r2SCAN+rVV10 with HSE06 band edges gives I-4 ZnIn2Te4(100) on F-43m TiPtSn(100) a valence offset (film less substrate) of -0.25 eV and a conduction offset (film less substrate) of -0.01 eV.
r2SCAN+rVV10 with HSE06 band edges predicts that Sb (0001) on top of C (001) (diamond structure) has an electron barrier of 4.08 eV.
r2SCAN+rVV10 with HSE06 band edges predicts that PrOBr (001) deposited on Sr₄P₂O (001) (remark: 4f levels left out) has a valence offset (film less substrate) of -3.81 eV and a conduction offset (film less substrate) of -0.34 eV.
DFT (r2SCAN) gives La₅Si₃/Si (111), with Ge segregation an interface energy of -0.17 J/m².